First-principles data

Formula  Space group  System  Method  Remark  Result
ScTlRb2Cl6  P4/mmm, tetragonal  fixed Cs2TlScCl6 cell  r²SCAN  -  density of states within about 0.2 eV of the Fermi energy 0.163 states/eV per atom
GaCo3Mg2  R-3m, rhombohedral  -  GGA-PBEsol  -  elastic stiffness constant C13 69.85 GPa; elastic stiffness constant C33 212.6 GPa; elastic stiffness constant C44 61.59 GPa; largest on-site spin moment 1.278 μ_B; ν_VRH 0.284; speed of sound (longitudinal, polycrystalline) 5.864 km/s
SnAg2Se2Te  Cmc21, orthorhombic  under an applied pressure of 1 GPa  GAM  -  theoretical energy gap 0.20 eV
rhombohedral Se  R-3  at 3 GPa  r2SCAN+D3(BJ)  doubtful  conduction-band effective mass 0.28 m₀
Pt8Sc2P  P4/mmm, tetragonal  under an applied pressure of 1.5 GPa  GGA-PBEsol  -  density of states within about 0.4 eV of the Fermi energy 0.380 states/eV per atom
PbMgKCs  Ama2, orthorhombic  -  PBEsol+D3  doubtful: it includes the strain energy of another functional's geometry  ΔE relative to P21/m 6.92 meV atom⁻¹
Sc2BC2  I4/mmm, tetragonal  +1.5% (001) biaxial strain  r²SCAN  without LO-TO splitting  highest optical phonon frequency at Γ 1342 1/cm
VWSiGe3  C2, monoclinic  -  GGA-PBEsol  -  density of states within about 0.2 eV of the Fermi energy 0.581 states/eV per atom
Pt2TiS3Se3  P3m1, trigonal  -  HSE06+D3(BJ)  doubtful  theoretical energy gap 0.38 eV
Al3Ru4Ti  P4/mmm, tetragonal  -  BEEF-vdW  doubtful: it includes the strain energy of another functional's geometry  E − E(I4/mmm ordering) 4.638 meV atom⁻¹
MnScSb2  P-3m1  -  HSE  -  transverse sound velocity vt of the polycrystalline aggregate 2.177 km/s; Debye temperature from elastic wave velocities 250.2 K
Pb3Si13  R3m, rhombohedral  -  GGA-PBEsol  -  density of states within about 0.4 eV of the Fermi energy 0.173 states/eV per atom
Au5Fe2Si  Pbam, orthorhombic  fixed Fe2Rh5Si cell  r²SCAN  -  density of states within about 0.4 eV of the Fermi energy 0.464 states/eV per atom; degree of spin polarisation around EF -44.69 %; GH 63.30 GPa; VRH Young's modulus 179.3 GPa; largest on-site spin moment 2.900 μ_B; ν_VRH 0.416
Nb3PtO8  Cm  -  r²SCAN  -  mass density 5.964 g/cc; mean nearest-neighbour (NN) spacing 1.911 Å; unit-cell parameter a 12.38 Å; cell length b 3.954 Å; c 6.993 Å; angle β between the conventional lattice vectors a and c 101.8 deg
Ir2FeGe  Fm-3m, cubic  -  DFT-LDA  -  magnetic moment 0.85 Bohr magnetons per atom
Hf3Zr3AgSb2  P-62m  -  r²SCAN  -  ΔHf -0.47 eV/atom